Calculated properties

rev-vdW-DF2 run on Ni(111) with adsorbed CH3CH2OH finished: shortest bond from adsorbate O to surface Ni = 2.11 Å, longest C-H bond length within the adsorbate = 1.11 Å, C-C bond length within the adsorbate = 1.51 Å, C-O bond length within the adsorbate = 1.46 Å, O-H bond length within the adsorbate = 0.98 Å